At the GAM level, ZnAlGaSe4 (No. 74) shows a transverse speed of sound in a polycrystal of 2.261 km/s and an elastic Debye temperature of 263.5 K.

According to HSE06, a neutral missing Sb atom (v(Sb)) in LaPtSb (No. 186) (pure-element reservoirs, 24-atom supercell) (remark: doubtful: it includes the strain energy of another functional's geometry) has a defect formation energy of 3.55 eV.

According to vdW-DF-cx, the (11-20) surface of Hf3ZrC2N2 (R3m) (6.5 Å film) has a calculated band gap of 0.00 eV.

At the AM05 level, Fe2Co3PdPt (No. 8) shows a density of states within about 0.4 eV of the Fermi level of 1.106 states/eV per atom, a spin polarisation near the Fermi level of -51.21 % and a largest spin moment on one atom of 2.675 μB.

According to LDA, Cd substituting for Sn (site 5 of 5) in Y2Rh3Sn5 (P21) (1 in 20) (remark: doubtful: it includes the strain energy of another functional's geometry) has a substitution energy of 1.09 eV.

At the rev-vdW-DF2 level, a Rh dopant on a Zr site (Rh(Zr)) in CdI2-type zirconium(IV) telluride (1 out of 9) shows a substitution energy of 2.31 eV.

According to vdW-DF3-opt2, a Sb dopant on a Si site (Sb(Si)) in dizirconium silicide (Zr2Si) (No. 140) (1 out of 8) (remark: doubtful: it includes the strain energy of another functional's geometry) has a substitution energy of 0.67 eV.

At the PBEsol level, Cd4Al3GaAs4S4 (No. 160) shows a shear modulus (Hill average) of 28.43 GPa, a Young's modulus (Hill average) of 74.58 GPa, an elastic constant C11 of 108.6 GPa, an elastic constant C12 of 44.83 GPa, an elastic constant C13 of 40.82 GPa and an elastic constant C33 of 124.4 GPa.

According to PET-OMAD-S (machine-learned potential), InGa2P2Sb (Cm) has a bulk modulus of 62 GPa.

According to PBEsol, the (311) surface of Cu3Au-type Pt3Sn (3.6 Å thick film) has a work function of 4.96 eV.

According to MS-B86bl, a neutral missing Al atom (v(Al)) (site 1 of 2) in Sc4Al3N7 (No. 12) (42-site supercell) (remark: doubtful: the moment doesn't fit the electron count, so bands are partly filled on this k-mesh) has a net spin moment of the cell of 1.407 μB and a largest spin moment on one atom of 0.170 μB.

At the HSE06+D3 level, a sheet of ReSTe (P-1) (3 layers) shows a cleavage energy of 0.34 J/m2.

According to MACE-MPA-0 (machine-learned potential), Ti3RuZn2 (No. 123) (remark: without LO-TO splitting) has a top optical phonon of 245 cm-1.

According to HSE06, La2CoPtO6 (No. 14) has a mean electron mass of 1.47 m_e.

According to LDA, the (010) surface of Y6CSe3S2 (No. 12) (5.8 Å thick film) has a work function of 3.23 eV.

At the DSH level, a Li dopant on a Hg site (Li(Hg)) in Mg3Cd2HgTe6 (No. 156) (1 out of 4) shows a calculated widest gap near the Fermi level of 1.723 eV and a calculated gap between filled and empty levels of 0.000 eV.